We ran r²SCAN on HSE06 geometries on a nitrogen interstitial adjacent to manganese on the gallium site in GaN (charge state +1, S = 2, approximately Cs symmetry) (remark: a state with opposed spins is lower; not HSE06's ground state) and found that its spin population summed over all Ga atoms is 0.14 electrons, its spin population summed over all Mn atoms is 2.99 electrons and its spin population summed over all N atoms is 0.87 electrons.
When an individual Pt atom on the (110) surface of Nb is calculated with r²SCAN+rVV10, the d_TS(ad–Nb), shortest, lowest-barrier hop is 2.49 Å, the vertical distance above the clean surface's outermost atom at the saddle of the minimum-barrier hop is 1.91 Å, the atoms-in-molecules (AIM) charge at the saddle point of the minimum-barrier hop is -1.02 e and the abs(μ_spin) on the adatom (Hirshfeld, easiest-hop saddle) is 0.00 μB.
We ran r2SCAN on Ru-site V in amorphous Ru₈₀P₂₀ (averaged over the different sites) (remark: not checked against measurements; a learned potential made the glass) and found that its substitutional defect formation energy (bulk V and bulk Ru reservoirs) is -1.19 eV.
We ran ωB97M-V//ωB97X-D3(BJ) on the bimolecular gas-phase addition step HBr + MoO₂Br₂ → MoO(OH)Br₃ (remark: not checked against measurements; part of the path wasn't followed, so the barrier may be higher) and found that its Δ‡H at 298 K (singlet PES, referenced to separated reactants) is 60.0 kJ/mol.
When the manganese interstitial in ZnTe is calculated with HSE06 (remark: a lower state may be missing; the guest may have taken a host atom's site; this method missed its lab check on levels), the ZPL (e⁻ capture at q = +2) is 1.22 eV, the relaxation energy for electron capture in charge state +2 is 0.44 eV, the peak emission energy E_em for electron capture at charge +2 (if radiative) is 0.78 eV and the emission FWHM at 300 K for electron capture in charge state +2 is 0.36 eV.
We ran harmonic transition-state theory on optB88-vdW//rev-vdW-DF2 on the reaction HCl* → Cl* + H* on Al/Ir-terminated IrAl(110) precovered with 7.8 Cl per nm² (1.02 nm² cell) (remark: the same calculation in rev-vdW-DF2 missed its lab check on clean surfaces' barriers; the layer rearranges into a higher form than its reference, and a lower one may exist; the barrier may be too high, as the path starts above the reactants' lowest state) and found that its log10 k_b (s⁻¹ per site, unit coverages) at 300 °C is 6.5.
When an O atom (bonded to 3 In and 1 Zn; 3.93 Å from the defect) at interstitial H (charge -1; as a hydroxyl; nearest metals Ga at 2.6 Å, In at 2.7 Å, In at 2.7 Å, Zn at 2.8 Å and Zn at 2.8 Å) in amorphous In-Ga-Zn oxide (In:Ga:Zn = 3:1:2) is calculated with LAK on r²SCAN geometries (remark: such values missed their lab check; a learned potential made the glass; metals trap two of the electrons, and in HSE06 such forms are almost never as stable as charge +1; includes a lasting rearrangement of the glass), the oxygen-17 quadrupolar coupling C_Q is -1.37 MHz.
We ran rev-vdW-DF2 on the reaction CH3CHCH* → CH3CCH* + H* on Al-terminated Ni2Al3(10-11) (remark: this method missed its lab check) and found that its activation energy from the adsorbed reactant is 0.51 eV.
When an As vacancy plus S close to the interface between Al₂O₃ and the cation-terminated (001) face of In₀.₅Ga₀.₅As (2.0 Å from interface 1 into the In₀.₅Ga₀.₅As, whose upper (001) face is cation-terminated and abuts Al₂O₃) is calculated with HISS (remark: one site in one model; includes a wider rearrangement of the stack; not checked against measurements), the dissociation energy for release of a free S atom, defect charge q = +1 in both initial and final states is 5.26 eV, the dissociation energy for release of a free S atom, defect charge q = 0 in both initial and final states is 4.48 eV, the dissociation energy for release of a free S atom, defect charge q = -1 in both initial and final states is 3.71 eV, the energy released on binding a free S atom when E_F lies at the top of the In₀.₅Ga₀.₅As valence band is 5.26 eV, the energy gain on capture of a neutral S atom from vacuum (Fermi level at the centre of the In₀.₅Ga₀.₅As gap, positive if exothermic) is 5.26 eV and the BE w.r.t. free S atom (positive = bound, E_F at In₀.₅Ga₀.₅As CB edge) is 5.25 eV.
When the band of the symmetric C-H stretch of CH2 bonded to C and Zn (one mode per cell) at the reacting site before the step ZnEt* → Zn* + Et* (earlier: ZnEt2 dissociates at its bond to Et) on clean (0001) surface of ruthenium (slab model with a cell area of 1.0 nm²) is calculated with r²SCAN+rVV10 (remark: not checked against measurements), the IR intensity per cell from the dynamic dipole normal to the surface is 8.3 km/mol.
We ran PBEsol on HSE06 geometries on nitrogen on the oxygen site adjacent to nitrogen on the oxygen site in ZrHfO₄ [Pc, #7] (polar orthorhombic phase, Hf and Zr in alternate (001) planes, charge +1, spin 1/2, on the O site with 1 Hf and 2 Zr at a mean 2.11 Å and the O site with 1 Hf and 2 Zr at a mean 2.11 Å, about C1 symmetry, nucleus: Hf with 6 O at 2.05 to 2.23 Å and 2 N at 2.16 to 2.90 Å, 2.16 Å from the atom with the most spin) (remark: the isotropic part lacks core polarization) and found that its isotropic component of the ¹⁷⁷Hf hyperfine tensor is -4.43 MHz and its ¹⁷⁷Hf anisotropic hyperfine parameter b (A∥ = a + 2b) is 0.73 MHz.
We ran DD-PBE0 on HSE06 geometries on silicon on the boron site adjacent to oxygen on the nitrogen site in hexagonal BN (at the measured lattice, charge +1, spin 1/2, about Cs symmetry, nucleus: B with 3 N at 1.44 to 1.45 Å, 3.21 Å from the atom with the most spin, mean of 2 alike) and found that its isotropic ¹¹B hyperfine coupling constant is -1.73 MHz, its ¹¹B anisotropic hyperfine constant b (A∥ = a + 2b) is 1.08 MHz, its e²qQ/h for ¹¹B is 3.72 MHz and its Voronoi spin population of the atom is 0.006 electrons.
We ran rev-vdW-DF2 on the reaction RuCl2(CO)3* → RuCl2(CO)2* + CO* on Ru/Si-terminated CsCl-type RuSi(110) precovered with 16.5 Ru per nm² (periodic surface cell of 0.97 square nanometres) (remark: this method missed its lab check on clean surfaces' barriers; the surface itself rearranges; the program warned about an electronic state) and found that its transition-state energy relative to the gas-phase reactant is -5.68 eV and its transition-state destabilization relative to the clean surface, both energies referenced to the gas (positive = less stable) is -3.04 eV.
We ran r2SCAN on a Ga atom (bonded to 4 O; to 5 O without the defect; 2.29 Å from the defect) at an O vacancy (charge +2; the missing O was bonded to 1 In and 3 Ga; nearest metals Ga at 2.2 Å, Ga at 2.3 Å, Ga at 2.3 Å, In at 2.7 Å and Ga at 3.0 Å) in non-crystalline In-Ga oxide of metal composition In:Ga = 1:1 (remark: such values missed their lab check; a learned potential made the glass) and found that its ⁷¹Ga C_Q is 32.6 MHz and its EFG asymmetry parameter η is 0.24.
We ran PBEsol on the band of the Si-O stretch of OH bonded to Si (the higher in wavenumber of 2 such; 3 modes per cell) at the reacting site before the step O-H* + HfCl4 → O-HfCl3* + HCl on α-quartz SiO₂(101̄0) surface with 7.6 vicinal silanols/nm² (slab model with a cell area of 1.3 nm²) (remark: not checked against measurements) and found that its IR intensity per cell from the dynamic dipole normal to the surface is 270 km/mol.
We ran r2SCAN on an H on metal at an O vacancy holding one H (charge -1; with two electrons trapped on metals) in amorphous oxide with a metal composition of In:Ga:Zn = 2:1:1 (remark: such values missed their lab check, which had only other elements; a learned potential made the glass; most sites may ionize in a larger cell; some sites aren't minima in HSE06; some sites include a lasting rearrangement of the glass; most sites are probably less stable than at charge +1) and found that its mean ²H abs(C_Q), 5 sites bonded to 1 In and 1 Ga is 0.067 MHz, its mean ²H abs(C_Q), 7 sites bonded to 1 In and 1 Zn is 0.059 MHz and its mean ²H abs(C_Q), 3 sites bonded to 1 In and 2 Zn is 0.041 MHz.
When an In atom (bonded to 6 O at 2.05 to 2.56 Å) in amorphous In-Ga oxide (In:Ga = 2:1) (defect-free, quenched sample 5) is calculated with r2SCAN (remark: such values missed their lab check, which had only other elements; a learned potential made the glass), the ¹¹⁵In quadrupole coupling C_Q (eQV_zz/h) is 248 MHz and the EFG asymmetry parameter η is 0.77.
We ran LDA on polar orthorhombic (Pca21) HfO2 with Y on 12.5% of the cation sites and compensating vacancies on 3.12% of the O sites, with the dopants filling adjacent cation planes in turn, normal to the polar phase's c axis (stress-free, Hf28Y4O62 cell, uniform polarization reversal with oxygen crossing the cation planes, through Pbcm) (remark: not checked against measurements; a more distorted form of the stress-free polar phase is lower; includes an atom's hop to another site) and found that its ferroelectric switching barrier is 168.6 meV per formula unit, its energy offset of the reversed-polarization state from the starting state, without dopant migration is 18.5 meV per formula unit and its half of the polarisation reversal 2P_s along the c-axis is 71.7 μC/cm2.
We ran r²SCAN on HSE06 geometries on the hydrogen interstitial adjacent to lanthanum on the zirconium site in baddeleyite (ZrO₂) (charge -1, spin 1/2, about C1 symmetry, nucleus: Zr with 7 O at 2.09 to 2.27 Å, 3.32 Å from the atom with the most spin) (remark: this charge is never the stable one) and found that its Voronoi spin population of the atom is 0.133 electrons.
We ran ωB97X-D3(BJ) on the gas-phase conversion of MoBr₄ to MoBr₃Cl via protonolysis by HCl with release of HBr and found that its length of the first reactant's molybdenum–bromine bond undergoing reaction is 2.36 Å, its Mo–Br Mayer bond order in the first reactant (reacting bond) is 1.17, its Mo Hirshfeld charge (first reactant) is 0.49 e, its length of the reacting H–Cl bond in the second reactant is 1.28 Å and its Mayer bond order of the reacting H-Cl bond in the second reactant is 0.99.
We ran LAK with a full core hole on r²SCAN geometries on an O atom (neighbours Ga at 1.80 Å (which has 4 O), Zn at 1.94 Å (4 O), Zn at 1.99 Å (4 O)) in amorphous oxide with a metal composition of In:Ga:Zn = 1:3:6 (melt-quench model no. 7, without defects, 1 eV smearing, energy calibration from the experimental ZnO peak position) (remark: such values missed their lab check; a learned potential made the glass) and found that its O K-edge absorption onset at a cross section of 0.25 Mb is 532.08 eV, its center of mass of the O K-edge XAS spectrum between 528 and 548 eV is 538.66 eV, its O K-edge XANES peak energy (peak 1 of 2) is 537.2 eV and its energy of the 2nd of 2 peaks in the O K-edge XANES is 546.1 eV.
We ran harmonic transition-state theory on rev-vdW-DF2 on the elementary step Rh(CH₂CHCH₂)(CO)₂* → Rh(CO)₂* + CH₂CHCH₂* on Rh(111) in the presence of 2.0 preadsorbed CH₂CHCH₂ per nm² (periodic surface cell of 1.01 square nanometres) (remark: this method missed its lab check on clean surfaces' barriers; the layer rearranges into a higher form than its reference, and a lower one may exist; DFT didn't follow the whole path; may be too fast, as any rise to the separated fragments isn't counted) and found that its log10 of the rate constant of the forward reaction in s⁻¹ at 200 °C is 2.4, its log10 of the rate constant of the forward reaction in s⁻¹ at 300 °C is 4.2, its log10 of the rate constant of the forward reaction in s⁻¹ at 400 °C is 5.4 and its log10 of the reactive sticking coefficient at 300 °C, neglecting site blocking by the layer is 0.0.
When an added F atom (bonded to 1 Al at 1.91 Å; 1.4 Å into the Al0.25Ga0.75N from the interface at the Ga face (0001) of Al0.25Ga0.75N) at an N vacancy with added F (charge +2; 1.4 Å into the Al0.25Ga0.75N from the interface at the Ga face (0001) of Al0.25Ga0.75N) in a stack of Al₂O₃-covered Al₀.₂₅Ga₀.₇₅N(0001) is calculated with PBEsol ΔSCF on HSE06 geometries (remark: atoms' shifts narrowly missed their lab check; one small model of the interface; the glass has partly ordered), the F 1s line position on the binding-energy scale (Al₀.₂₅Ga₀.₇₅N VBM at zero, calibrated to one measured line) is 686.04 eV.
When Si₃H₈_ad → SiH₃SiH₂_ad + SiH₃_ad on F-precovered Mo₃Si(110) (Si-term., 14.8 F_ad/nm²) (periodic surface cell of 1.35 square nanometres) is calculated with rev-vdW-DF2 (remark: this method missed its lab check on clean surfaces' barriers; the layer has a lower arrangement that the search missed; the surface itself rearranges; counts from the reactant's rearranged layer; the top may be too high, as its layer is in a higher form than the reactant's; may include a further rebuilding of the surface; the barrier may be too low, as DFT didn't follow the whole path; an earlier saddle may be higher; it binds differently on the clean surface), the transition-state destabilization relative to the clean surface, both energies referenced to the gas (positive = less stable) is 4.34 eV.